Calculated properties

- [Zn(C2H4NO2)(H2O)4]⁺(aq), octahedral, singlet, ligand bound by 1 O on N and 1 carbonyl O, protonated at amide N; ligand, in any protonation state: acetohydroxamate: B3LYP-D4/C-PCM with 12 explicit outer waters mean bond length from Zn to the ligand's O on N 2.093 Å, mean bond length from Zn to the ligand's carbonyl O 2.119 Å, mean Zn–O(H2O) bond length 2.155 angstrom, number of H-bonds donated by the solute to the outer waters 9, total number of HBs accepted from the outer solvating waters 6